double perovskite TaLuBa2O6 by DFT-r2SCAN (remark: has imaginary modes; without LO-TO splitting) -> highest phonon wavenumber at q = 0 (without LO–TO splitting) 825 cm^-1